Within PET-MAD-S 1.6 (machine-learned potential), LaAgZn (P-6m2) (+2% uniaxial strain along [11-20], other dimensions held) is found to have an energy relative to the unstrained cell of 2.903 meV/atom and a uniaxial stress, positive in tension of 1.971 GPa.

TaCu (C2/m) (-1% uniaxial strain along [100]) was studied in ADP (force field) (remark: doubtful: it relaxed to a cell whose proportions differ from the given one's by over 8%), where its energy relative to the unstrained cell equals 0.382 meV/atom and its uniaxial stress, positive in tension equals -0.355 GPa.

Within SevenNet-l3i5 (machine-learned potential), LuAl3O6 (R3) (+2.25% biaxial strain in the (11-20) plane, other dimensions held) is found to have an energy relative to the unstrained cell of 12.54 meV/atom and a mean in-plane stress, positive in tension of 8.734 GPa.

GaBP2 (P3m1) (+2% biaxial strain in the (0001) plane, other dimensions held) was studied in DFT-PBEsol, where its energy relative to the unstrained cell equals 9.993 meV/atom and its mean in-plane stress, positive in tension equals 4.923 GPa.

AlCl3 (C2/m) (+2% biaxial strain in the (001) plane) was studied in PBEsol+D3, where its energy relative to the unstrained cell equals 3.931 meV/atom and its mean in-plane stress, positive in tension equals 1.864 GPa.

A nanosheet of VCl3 (+2.4% biaxial strain in its plane) was studied in SevenNet-0 (machine-learned potential), where its energy relative to the unstrained cell equals 2.985 meV/atom and its mean in-plane stress, positive in tension equals 0.489 N/m.

Within PET-MAD-S 1.6 (machine-learned potential), low-temperature Ni3Sn2 (-2% biaxial strain in the (001) plane) is found to have an energy relative to the unstrained cell of 9.898 meV/atom and a mean in-plane stress, positive in tension of -5.575 GPa.

Within vdW-DF-cx, Ag2Cd (I4/mmm) (+1.5% biaxial strain in the (001) plane) (remark: doubtful) is found to have an energy relative to the unstrained cell of 2.354 meV/atom.

rhombohedral Sb (R-3m) (-1% biaxial strain in the (0001) plane) was studied in SCAN, where its energy relative to the unstrained cell equals 2.124 meV/atom and its mean in-plane stress, positive in tension equals -1.057 GPa.

GeSiCSn (P3m1) (+0.8% biaxial strain in the (0001) plane) was studied in DFT-r2SCAN, where its energy relative to the unstrained cell equals 1.810 meV/atom and its mean in-plane stress, positive in tension equals 1.928 GPa.

Rb2NiTe2 (Immm) (+1.5% shear strain between [100] and [010]) was studied in r2SCAN+rVV10, where its energy relative to the unstrained cell equals 0.477 meV/atom and its shear stress equals 0.307 GPa.

GeSi2O6 (C222) (+0.8% uniaxial strain along [001]) was studied in rigid-ion Morse (force field), where its energy relative to the unstrained cell equals 0.260 meV/atom and its uniaxial stress, positive in tension equals 0.711 GPa.

Ta2Nb4AsP5 (Cm) (+1% uniaxial strain along [001]) was studied in TPSS, where its energy relative to the unstrained cell equals 0.988 meV/atom and its uniaxial stress, positive in tension equals 2.137 GPa.

Within vdW-DF-cx, tetragonal perovskite PbTiO3 (-3.6% biaxial strain in the (110) plane, other dimensions held) (remark: doubtful: it includes the strain energy of another functional's geometry) is found to have an energy relative to the unstrained cell of -4.673 meV/atom.

SiPBr (Ima2) (+1% uniaxial strain along [001]) was studied in DFT (LDA) (remark: doubtful: it relaxed to a cell whose proportions differ from the given one's by over 8%), where its energy relative to the unstrained cell equals 0.105 meV/atom and its uniaxial stress, positive in tension equals 0.139 GPa.

CsBiF6 (R-3) (+5.4% shear strain between [1-100] and [0001]) was studied in PET-MAD-S 1.6 (machine-learned potential), where its energy relative to the unstrained cell equals 0.404 meV/atom and its shear stress equals 0.172 GPa.